DFT results

According to r2SCAN+rVV10, a neutral Se vacancy (site 2 of 4) in TaMo3Se4Te4 (P1) (24-atom cell) has a mean radial displacement of the defect's first coordination shell (positive outward) of -0.160 angstrom and a max. displacement of host atoms of 0.210 angstrom.

According to r2SCAN, neutral V_{Ge} in Rh₂Ga₂Ge (#164) (30-atom cell) has a mean radial displacement of the defect's first coordination shell (positive outward) of 0.030 angstrom and a max. displacement of host atoms of 0.097 angstrom.

According to r2SCAN+rVV10, neutral V_{Sb} (site 2 of 3) in Sn₂BiSb₃Te₈ (#8) (42-atom cell) has a mean radial displacement of the defect's first coordination shell (positive outward) of 0.050 angstrom and a max. displacement of host atoms of 0.291 angstrom.

According to r2SCAN, neutral Ni_{Cu} in Mg₂NiCu₃ (#166) (24-atom cell) has a mean radial displacement of the defect's first coordination shell (positive outward) of -0.011 angstrom and a max. displacement of host atoms of 0.026 angstrom.

At the r2SCAN level, neutral W_{Y} in YWO₄ (#65) (24-atom cell) shows a mean radial displacement of the defect's first coordination shell (positive outward) of -0.239 angstrom and a max. displacement of host atoms of 0.297 angstrom.

According to r2SCAN, a neutral Fe-on-Cu antisite in FePt9Cu2 (P4/mmm) (48-atom cell) (remark: not the ground state) has a mean radial displacement of the defect's first coordination shell (positive outward) of -0.004 angstrom and a max. displacement of host atoms of 0.023 angstrom.

At the r2SCAN level, neutral V_{Pt} in ordered W₀.₅Mo₀.₅Pt (#123) (32-atom cell) shows a mean radial displacement of the defect's first coordination shell (positive outward) of -0.058 angstrom and a max. displacement of host atoms of 0.084 angstrom.

According to r2SCAN, neutral Ca_{Mg} (next to 2 Ca and 10 Mg) in CaMg₁₄Zr (#187) (32-atom cell) has a mean radial displacement of the defect's first coordination shell (positive outward) of 0.047 angstrom and a max. displacement of host atoms of 0.125 angstrom.

At the r2SCAN level, a neutral Mn vacancy (site 2 of 2) in Cs2Mn3Te4 (Ibam) (36-atom cell) (remark: not the ground state) shows a mean radial displacement of the defect's first coordination shell (positive outward) of 0.123 angstrom and a max. displacement of host atoms of 0.215 angstrom.

At the r2SCAN level, neutral V_{Ge} in YMn₂Ge₂ (#139) (25-atom cell) shows a mean radial displacement of the defect's first coordination shell (positive outward) of -0.118 angstrom and a max. displacement of host atoms of 0.291 angstrom.

At the r2SCAN level, neutral Ir_{Hf} (site 1 of 3) in Hf₆Ir₅Rh (#2) (24-atom cell) shows a mean radial displacement of the defect's first coordination shell (positive outward) of -0.011 angstrom and a max. displacement of host atoms of 0.118 angstrom.

According to r2SCAN, neutral Zr_{Mo} in Zr₄MoIn₃ (#123) (32-atom cell) has a mean radial displacement of the defect's first coordination shell (positive outward) of 0.111 angstrom and a max. displacement of host atoms of 0.141 angstrom.

At the r2SCAN+D3(BJ) level, a neutral Ga vacancy (site 1 of 4) in Ga4Al4Se7S (P3m1) (48-atom cell) shows a mean radial displacement of the defect's first coordination shell (positive outward) of -0.678 angstrom and a max. displacement of host atoms of 1.380 angstrom.

At the r2SCAN level, neutral V_{Cu} in MgSc₄PtCu₂ (#166) (32-atom cell) shows a mean radial displacement of the defect's first coordination shell (positive outward) of 0.012 angstrom and a max. displacement of host atoms of 0.101 angstrom.

At the r2SCAN level, neutral V_{Zr} in LaZrTe₃ (#12) (30-atom cell) shows a mean radial displacement of the defect's first coordination shell (positive outward) of 0.039 angstrom and a max. displacement of host atoms of 0.135 angstrom.

At the PBEsol level, neutral Al_{Ti} in Ti₂MnPt₂PdAl₂ (#115) (32-atom cell) shows a mean radial displacement of the defect's first coordination shell (positive outward) of -0.010 angstrom and a max. displacement of host atoms of 0.056 angstrom.